{"compound": "CoSi2(111) (bare, Si-Co-Si termination)", "system": "I atom (bonded to Si, and to Si and Co of the surface; one of 2 alike) of intact adsorbed SiI4, adsorbed at an areal density of 0.91/nm²", "method": "r2SCAN+rVV10", "remark": "at best metastable, as a reacted form is lower", "d(I–Si) [angstrom]": 2.81, "d(I–Si_surf) [angstrom]": 2.72, "d(I–Co_surf) [angstrom]": 2.76, "vertical distance above the highest heavy atom of the adsorbate-free surface [angstrom]": 2.1}